DFT results

Calculations on the band of the bend of OH bonded to Si (mixed with the Si-O stretch of OH bonded to Si; the 2nd highest in wavenumber of 3 such; one mode per cell) at the reacting site before the step Zr-O-H* + HfCl4 → Zr-O-HfCl3* + HCl (earlier: ZrCl4 binds at O-H and loses Cl as HCl, then H2O replaces the grafted group's Cl with OH, releasing HCl (three times)) on α-cristobalite SiO2(101) with 4.9 single silanols per nm² (1.6 nm² cell) with rev-vdW-DF2 (remark: not checked against measurements) yield an IR intensity per cell with the field normal to the surface of 2.0 km/mol.